{"compound": "ZrGeTe₃Se", "space_group": "P2₁/m", "method": "r²SCAN+rVV10", "hole mass in the heaviest direction [mₑ]": 19.27, "holes' distance to the next band at their edge [eV]": 0.81, "electrons' least distance to the next band, among the states near their edge [eV]": 0.57, "holes' least distance to the next band, among the states near their edge [eV]": 0.54, "distance from the electrons' edge to the other spin's [eV]": 0.00, "distance from the holes' edge to the other spin's [eV]": 0.00}
{"compound": "SnS", "space_group": "P2₁3", "method": "DFT (r2SCAN)", "hole mass in the heaviest direction [mₑ]": 0.89, "density-of-states mass of the holes [mₑ]": 2.55, "holes' distance to the next band at their edge [eV]": 0.01, "holes' least distance to the next band, among the states near their edge [eV]": 0.00, "greatest mass of either carrier in any direction [mₑ]": 0.89, "measured": "SnS (orthorhombic, Pnma): hole mass 0.95 m_e (density-of-states)"}
{"compound": "LiBaBi", "space_group": "P6₃/mmc", "method": "r²SCAN+rVV10", "hole mass in the heaviest direction [mₑ]": 0.49, "holes' distance to the next band at their edge [eV]": 0.03, "electrons' least distance to the next band, among the states near their edge [eV]": 0.37, "holes' least distance to the next band, among the states near their edge [eV]": 0.00, "mean mass of the heavier carrier [mₑ]": 0.38, "contrast between the electrons' and the holes' directions": 5.6}
{"compound": "inverse spinel Zn2SnO4", "space_group": "Imma", "method": "DFT (r2SCAN)", "remark": "or more", "hole mass in the heaviest direction [mₑ]": 50}
{"compound": "LiTlO", "space_group": "Pmmn", "method": "DFT (r2SCAN)", "hole mass in the heaviest direction [mₑ]": 10.83, "holes' distance to the next band at their edge [eV]": 0.81, "electrons' least distance to the next band, among the states near their edge [eV]": 0.30, "holes' least distance to the next band, among the states near their edge [eV]": 0.70, "mean hole mass within the layers in r2SCAN [mₑ]": 4.42}
{"compound": "Na4CuAuSb2", "space_group": "C2/m", "method": "r²SCAN+rVV10", "hole mass in the heaviest direction [mₑ]": 1.15, "holes' distance to the next band at their edge [eV]": 0.41, "electrons' least distance to the next band, among the states near their edge [eV]": 0.02, "holes' least distance to the next band, among the states near their edge [eV]": 0.18, "mean mass of the heavier carrier [mₑ]": 0.42, "contrast between the electrons' and the holes' directions": 9.8}
{"compound": "ReAlSi", "space_group": "Fmm2", "method": "DFT (r2SCAN)", "hole mass in the heaviest direction [mₑ]": 18.9, "density-of-states mass of the holes [mₑ]": 0.79, "holes' distance to the next band at their edge [eV]": 0.95, "holes' least distance to the next band, among the states near their edge [eV]": 0.85, "contrast between the electrons' and the holes' directions": 29.5, "mean mass of the heavier carrier [mₑ]": 0.50}
{"compound": "SrFeAsH", "space_group": "P4/nmm", "method": "DFT (r2SCAN)", "remark": "or more", "hole mass in the heaviest direction [mₑ]": 50}
{"compound": "SiN", "space_group": "Cmc2₁", "method": "DFT (r2SCAN)", "hole mass in the heaviest direction [mₑ]": 1.69, "holes' distance to the next band at their edge [eV]": 1.79, "electrons' least distance to the next band, among the states near their edge [eV]": 1.83, "holes' least distance to the next band, among the states near their edge [eV]": 1.72}
{"compound": "PbInCl₃", "space_group": "R3c", "method": "DFT (r2SCAN)", "hole mass in the heaviest direction [mₑ]": 2.685, "holes' distance to the next band at their edge [eV]": 0.04, "mean mass of the heavier carrier [mₑ]": 1.92, "ratio of the heavier carrier's mean mass to the lighter one's": 1.47}
{"compound": "Cs₂CuPdI₅", "space_group": "Pmm2", "method": "r²SCAN+rVV10", "hole mass in the heaviest direction [mₑ]": 2.83, "holes' distance to the next band at their edge [eV]": 0.37, "electrons' least distance to the next band, among the states near their edge [eV]": 3.03, "holes' least distance to the next band, among the states near their edge [eV]": 0.02, "greatest mass of either carrier in any direction [mₑ]": 2.83, "greater of the two carriers' density-of-states masses [mₑ]": 2.43}
{"compound": "RbNbOI₄", "space_group": "C2", "method": "DFT (r2SCAN)", "hole mass in the heaviest direction [mₑ]": 12.9, "holes' distance to the next band at their edge [eV]": 0.34, "electrons' least distance to the next band, among the states near their edge [eV]": 0.83, "holes' least distance to the next band, among the states near their edge [eV]": 0.14, "mean electron mass within the layers in r2SCAN [mₑ]": 1.46}
{"compound": "CdI2", "space_group": "P42/nmc", "method": "DFT (r2SCAN)", "hole mass in the heaviest direction [mₑ]": 2.52, "holes' distance to the next band at their edge [eV]": 0.00, "electrons' least distance to the next band, among the states near their edge [eV]": 1.03, "holes' least distance to the next band, among the states near their edge [eV]": 0.00, "mean electron mass within the layers in r2SCAN [mₑ]": 0.27}
{"compound": "Ag₃IrNb₂S₆", "space_group": "R3̄m", "method": "r²SCAN+rVV10", "remark": "or more", "hole mass in the heaviest direction [mₑ]": 50}
{"compound": "MgGeN₂", "space_group": "I4̄2d", "method": "DFT (r2SCAN)", "hole mass in the heaviest direction [mₑ]": 1.39, "holes' distance to the next band at their edge [eV]": 0.16, "electrons' least distance to the next band, among the states near their edge [eV]": 0.70, "holes' least distance to the next band, among the states near their edge [eV]": 0.08}
{"compound": "InSBr", "space_group": "Pmmn", "method": "r²SCAN+rVV10", "hole mass in the heaviest direction [mₑ]": 44.55, "holes' distance to the next band at their edge [eV]": 0.42, "electrons' least distance to the next band, among the states near their edge [eV]": 0.00, "holes' least distance to the next band, among the states near their edge [eV]": 0.35, "mean electron mass within the layers [mₑ]": 0.44}
{"compound": "BaTeO₃", "space_group": "P2₁/m", "method": "DFT (r2SCAN)", "hole mass in the heaviest direction [mₑ]": 10.51, "holes' distance to the next band at their edge [eV]": 0.05, "electrons' least distance to the next band, among the states near their edge [eV]": 1.00, "holes' least distance to the next band, among the states near their edge [eV]": 0.00, "distance from the electrons' edge to the other spin's [eV]": 0.00, "distance from the holes' edge to the other spin's [eV]": 0.00}
{"compound": "TlBO3", "space_group": "R-3c", "method": "DFT (r2SCAN)", "hole mass in the heaviest direction [mₑ]": 2.36, "holes' distance to the next band at their edge [eV]": 0.78, "electrons' least distance to the next band, among the states near their edge [eV]": 3.28, "holes' least distance to the next band, among the states near their edge [eV]": 0.46, "distance from the electrons' edge to the other spin's [eV]": 0.00, "distance from the holes' edge to the other spin's [eV]": 0.00}
{"compound": "BaO", "space_group": "P6₃/mmc", "method": "DFT (r2SCAN)", "hole mass in the heaviest direction [mₑ]": 1.69, "holes' distance to the next band at their edge [eV]": 0.53, "electrons' least distance to the next band, among the states near their edge [eV]": 2.47, "holes' least distance to the next band, among the states near their edge [eV]": 0.16, "distance from the electrons' edge to the other spin's [eV]": 0.00, "distance from the holes' edge to the other spin's [eV]": 0.00}
{"compound": "Cs3Mn2GeCl9", "space_group": "P63/mmc", "method": "r²SCAN+rVV10", "hole mass in the heaviest direction [mₑ]": 4.85, "holes' distance to the next band at their edge [eV]": 0.07, "electrons' least distance to the next band, among the states near their edge [eV]": 0.00, "holes' least distance to the next band, among the states near their edge [eV]": 0.00, "distance from the electrons' edge to the other spin's [eV]": 0.00, "distance from the holes' edge to the other spin's [eV]": 0.00}
{"compound": "SrCu₂O₂", "space_group": "I4₁/amd", "method": "DFT (r2SCAN)", "hole mass in the heaviest direction [mₑ]": 5.21, "holes' distance to the next band at their edge [eV]": 0.00, "least vertical distance from the electrons' band to the next, near its edge [eV]": 0.00, "holes' least distance to the next band, among the states near their edge [eV]": 0.00}
{"compound": "half-Heusler ZrCoBi", "method": "r²SCAN+rVV10", "hole mass in the heaviest direction [mₑ]": 1.26, "holes' distance to the next band at their edge [eV]": 0.00, "electrons' least distance to the next band, among the states near their edge [eV]": 0.95, "holes' least distance to the next band, among the states near their edge [eV]": 0.00, "mean mass of the heavier carrier [mₑ]": 1.37}
{"compound": "PbB₄O₇", "space_group": "Pmn2₁", "method": "DFT (r2SCAN)", "hole mass in the heaviest direction [mₑ]": 2.46, "holes' distance to the next band at their edge [eV]": 0.40, "electrons' least distance to the next band, among the states near their edge [eV]": 0.79, "holes' least distance to the next band, among the states near their edge [eV]": 0.19, "distance from the electrons' edge to the other spin's [eV]": 0.00, "distance from the holes' edge to the other spin's [eV]": 0.00}
{"compound": "MnCr₂Se₄", "space_group": "C2/m", "method": "DFT (r2SCAN)", "hole mass in the heaviest direction [mₑ]": 1.46, "holes' distance to the next band at their edge [eV]": 0.02, "electrons' least distance to the next band, among the states near their edge [eV]": 0.53, "holes' least distance to the next band, among the states near their edge [eV]": 0.00}
{"compound": "Zn₂AsPSe₆", "space_group": "R3", "method": "r²SCAN+rVV10", "remark": "or more", "hole mass in the heaviest direction [mₑ]": 50}
{"compound": "LiCaFeN₂", "space_group": "C2/m", "method": "DFT (r2SCAN)", "hole mass in the heaviest direction [mₑ]": 36.34, "holes' distance to the next band at their edge [eV]": 0.35, "electrons' least distance to the next band, among the states near their edge [eV]": 0.00, "holes' least distance to the next band, among the states near their edge [eV]": 0.15}
{"compound": "SbAsO₄", "space_group": "P2₁/m", "method": "DFT (r2SCAN)", "hole mass in the heaviest direction [mₑ]": 6.73, "holes' distance to the next band at their edge [eV]": 0.00, "electrons' least distance to the next band, among the states near their edge [eV]": 0.00, "holes' least distance to the next band, among the states near their edge [eV]": 0.00, "distance from the electrons' edge to the other spin's [eV]": 0.00, "distance from the holes' edge to the other spin's [eV]": 0.00}
{"compound": "InTeI", "space_group": "P2₁/c", "method": "r²SCAN+rVV10", "hole mass in the heaviest direction [mₑ]": 2.64, "holes' distance to the next band at their edge [eV]": 0.09, "electrons' least distance to the next band, among the states near their edge [eV]": 0.09, "holes' least distance to the next band, among the states near their edge [eV]": 0.00}
{"compound": "PtRhSe₂I₂", "space_group": "P2/m", "method": "r²SCAN+rVV10", "hole mass in the heaviest direction [mₑ]": 7.81, "holes' distance to the next band at their edge [eV]": 0.49, "electrons' least distance to the next band, among the states near their edge [eV]": 0.73, "holes' least distance to the next band, among the states near their edge [eV]": 0.25, "electron mass in the lightest direction within the layers [mₑ]": 0.44, "ratio of the heaviest to the lightest electron mass within the layers": 2.3}
{"compound": "KBiS2", "space_group": "C2/c", "method": "r²SCAN+rVV10", "hole mass in the heaviest direction [mₑ]": 3.31, "holes' distance to the next band at their edge [eV]": 0.34, "electrons' least distance to the next band, among the states near their edge [eV]": 0.00, "holes' least distance to the next band, among the states near their edge [eV]": 0.26, "mean mass of the heavier carrier [mₑ]": 1.25}
{"compound": "AgCdScI₆", "space_group": "P1", "method": "r²SCAN+rVV10", "hole mass in the heaviest direction [mₑ]": 3.47, "holes' distance to the next band at their edge [eV]": 0.05, "electrons' least distance to the next band, among the states near their edge [eV]": 0.17, "holes' least distance to the next band, among the states near their edge [eV]": 0.01, "greatest mass of either carrier in any direction [mₑ]": 6.24, "greater of the two carriers' density-of-states masses [mₑ]": 3.81}
{"compound": "GaSiAsS", "space_group": "P6̄m2", "method": "r²SCAN+rVV10", "hole mass in the heaviest direction [mₑ]": 1.76, "holes' distance to the next band at their edge [eV]": 0.46, "electrons' least distance to the next band, among the states near their edge [eV]": 0.26, "holes' least distance to the next band, among the states near their edge [eV]": 0.36, "mean hole mass within the layers [mₑ]": 1.76}